Calculated properties

## PtN2 (platinum pernitride) (Pa-3), substitutional tin on the platinum site, sublattice concentration 1/8
r2SCAN meta-GGA results
ΔE_sub: 0.44 eV

## Na2H4NiSe2O10 (P-1), substitutional niobium on the selenium site, sublattice concentration 1/4
GGA-PBEsol results
remark: doubtful: two programs disagree under PBEsol
ΔE_sub: -5.42 eV

## TiNb3Co7Cu (R3m), Li substituting for Cu, 1 in 4
optPBE-vdW results
remark: doubtful: it includes the strain energy of another functional's geometry
ΔE_sub: 0.42 eV

## ordered HfSnS3.5Se0.5 (Pm), substitutional aluminum on the tin site (next to 4 S and 2 Se), sublattice concentration 1/4
r2SCAN+D3(BJ) results
ΔE_sub: -0.70 eV

## SnPdLu (P31m), substitutional hafnium on the lutetium site, sublattice concentration 1/9
SevenNet-l3i5 (machine-learned potential) results
ΔE_sub: 0.65 eV

## Cu3Nb4 (Cmmm), substitutional tantalum on the niobium site (15-fold site), sublattice concentration 1/16
GGA-PBEsol results
ΔE_sub: -0.03 eV

## orthorhombic vanadium pentoxide (Pmmn), substitutional lead on the vanadium site, sublattice concentration 1/8
HSE06 hybrid DFT results
remark: doubtful: the cell isn't fully relaxed
ΔE_sub: 8.47 eV

## ScBa2AsO6 (Fm-3m), substitutional fluorine on the oxygen site, sublattice concentration 1/24
HSE06 hybrid DFT results
ΔE_sub: -0.12 eV